crystal; theory; remark; adsorption energy from the free atom (negative if bound) [eV]
single W adatom on the W_0.75Ti_0.25 surface alloy on W(110) (alloyed in the top layer only); DFT (PBEsol); "the same calculation in r2SCAN+rVV10 missed its lab check on metal adatoms; the added element's arrangement is assumed"; -7.643
single W adatom on one layer of pseudomorphic Zn on Cu(100); RPBE; "the same calculation in r2SCAN+rVV10 missed its lab check on metal adatoms; the adatom is metastable, as it's lower once it enters or rearranges the surface; functionals disagree on its spin; the added element's arrangement is assumed"; -2.695
single cobalt adatom on Mo(110) whose surface layer is a quarter W; RPBE; "the same calculation in r2SCAN+rVV10 missed its lab check on metal adatoms; functionals disagree on its spin; the added element's arrangement is assumed"; -4.059
a single Pt adatom on Ta(110); DFT (PBEsol); the same calculation in r2SCAN+rVV10 missed its lab check on metal adatoms; -7.696